Computed values

In adatom on Pd(100)
functional: RPBE
remark: the same calculation in r2SCAN+rVV10 missed its lab check on metal adatoms; the slab's magnetism may be an artefact
adatom binding energy relative to the free atom (negative = bound): -3.423 eV